{"formula": "ZrNi2Cu", "sg": "I-4m2", "xc": "DFT-PBEsol", "ρ(300 K) [micro-ohm cm]": 8}
{"formula": "SnSiC3", "sg": "R-3m", "xc": "rVV10", "average DOS within approximately ±0.2 eV of the Fermi level [states/eV per atom]": 0.123}
{"formula": "MgCr2O5", "sg": "Cmcm", "xc": "HISS", "largest atomic spin magnetic moment [μ_B]": 1.860}
{"formula": "Pt3Se4Te2", "sg": "P3m1", "case": "under 2 GPa pressure", "xc": "rVV10", "remark": "without LO-TO splitting", "highest phonon wavenumber at q = 0 (without LO–TO splitting) [cm-1]": 199}
{"formula": "CaLa2Zn", "sg": "P4/mmm", "case": "(100) biaxial strain, ε = +1.6%", "xc": "DFT-HSE06", "average DOS within approximately ±0.2 eV of the Fermi level [states/eV per atom]": 0.687, "avg. Fermi velocity v_F [10⁵ m/s]": 3.061, "total energy per atom referenced to zero strain [meV per atom]": 2.855, "average in-plane stress (σ_xx + σ_yy)/2 (tensile > 0) [GPa]": 0.756}
{"formula": "TaNbPdNi", "sg": "P4mm", "xc": "DFT-PBEsol", "remark": "without LO-TO splitting", "highest phonon wavenumber at q = 0 (without LO–TO splitting) [cm-1]": 226}
{"formula": "Zn3Al", "sg": "R-3m", "xc": "DFT (LDA)", "remark": "doubtful: it includes the strain energy of another functional's geometry", "enthalpy of formation [eV/atom]": 0.0}
{"formula": "Hf3Si2", "sg": "P4/mbm", "case": "-0.5% biaxial strain in the (001) plane", "xc": "MS-PBEl", "V/N [A^3/atom]": 18}
{"formula": "Ga3AlSbP3", "sg": "Pm", "xc": "MACE-MPA-0 (machine-learned potential)", "enthalpy of formation [eV/atom]": -0.4}
{"formula": "As3PS6", "sg": "P2_1", "xc": "rVV10", "remark": "doubtful", "m_h* (harmonic average over directions) [m0]": 1.031}
{"formula": "YGa2AlN4", "sg": "Pm", "xc": "DFT-r2SCAN", "m_h* (harmonic average over directions) [m0]": 1.629}
{"formula": "ordered InP0.8Sb0.2", "sg": "Imm2", "case": "(100) biaxial strain, ε = -3.6%", "xc": "GFN1-xTB (tight binding)", "V/N [A^3/atom]": 27}
{"formula": "YZnPO", "sg": "R-3m", "case": "shear strain of +6.75% between the [1-100] and [11-20] directions", "xc": "HISS", "minimum optical phonon frequency ω_min at the Γ point (imaginary modes negative) [cm-1]": 89.48}
{"formula": "Ga3Al2PAs4", "sg": "R3m", "case": "under uniaxial strain of -2.4% in the [11-20] direction", "xc": "DFT-PBEsol", "minimum optical phonon frequency ω_min at the Γ point (imaginary modes negative) [cm-1]": 44.31}
{"formula": "Sn4SiGe5", "sg": "R3m", "xc": "PBEsol+SOC", "average DOS within approximately ±0.2 eV of the Fermi level [states/eV per atom]": 0.108}
{"formula": "Al7NP6", "sg": "I-4m2", "case": "at the lattice parameters of Ga7NP6", "xc": "DFT-r2SCAN", "theoretical band gap [eV]": 1.8}
{"formula": "BaIn2TeSe3", "sg": "C2", "case": "(100) biaxial strain, ε = -1%", "xc": "MVS", "theoretical band gap [eV]": 2.6}
{"formula": "AuAgCu", "sg": "I4mm", "xc": "DFT (LDA)", "average DOS within approximately ±0.2 eV of the Fermi level [states/eV per atom]": 0.292, "avg. Fermi velocity v_F [10⁵ m/s]": 10.60}
{"formula": "PtAu3", "sg": "P4/mmm", "xc": "DFT-PBEsol", "V/N [A^3/atom]": 16}
{"formula": "YAl3N4", "sg": "I-42m", "case": "on the lattice of YGa3N4", "xc": "DFT-r2SCAN", "minimum optical phonon frequency ω_min at the Γ point (imaginary modes negative) [cm-1]": 230.5, "mean clamped-ion dielectric constant": 5.175, "static refractive index n(0) averaged over directions": 2.275, "birefringence (n_e − n_o)": 0.011}
{"formula": "W2Ga", "sg": "Fmmm", "xc": "DFT-r2SCAN", "theoretical density [g/cm³]": 15.69, "average nearest-neighbour interatomic distance [Å]": 2.705, "average nearest-neighbor distance around Ga (CN = 10) [Å]": 2.765}
{"formula": "Pt", "sg": "P6_3/mmc", "xc": "DFT-PBEsol", "remark": "without LO-TO splitting", "highest phonon wavenumber at q = 0 (without LO–TO splitting) [cm-1]": 190}
{"formula": "LuHfNO2", "sg": "I2_12_12_1", "xc": "MACE-MPA-0 (machine-learned potential)", "remark": "without LO-TO splitting", "highest phonon wavenumber at q = 0 (without LO–TO splitting) [cm-1]": 816}
{"formula": "BaSr2Pd6Sn3", "sg": "C2/m", "xc": "PET-MAD-S 1.6 (machine-learned potential)", "transverse wave speed c_T in a polycrystalline solid [km s⁻¹]": 1.858, "Debye temperature from elastic constants [K]": 212.5}
{"formula": "BeZn3S4", "sg": "P-43m", "xc": "DFT-PBEsol", "m_e* [m0]": 0.23}
{"formula": "NaGaSTe", "sg": "P-3m1", "xc": "vdW-DF3-opt2", "V/N [A^3/atom]": 26}
{"formula": "VSi2C3", "sg": "P3m1", "xc": "DFT-PBEsol", "minimum optical phonon frequency ω_min at the Γ point (imaginary modes negative) [cm-1]": 127.9}
{"formula": "TiAgAl", "sg": "P6_3/mmc", "xc": "MACE-MPA-0 (machine-learned potential)", "V/N [A^3/atom]": 17}
{"formula": "Pt3Ag", "sg": "P4/mmm", "xc": "DFT-HSE06", "theoretical band gap [eV]": 0.0}
{"formula": "Nb2ZnC", "sg": "P6_3/mmc", "case": "(10-10) biaxial strain, ε = -1%", "xc": "DFT-HSE06", "theoretical band gap [eV]": 0.0}
{"formula": "InGaPSb", "sg": "Pmm2", "case": "+3% biaxial strain in the (100) plane", "xc": "WC", "V/N [A^3/atom]": 28}
{"formula": "W2AuPd3", "sg": "Pmm2", "case": "+0.8% uniaxial strain along [001]", "xc": "r²SCAN+D3(BJ)+SOC", "theoretical band gap [eV]": 0.0}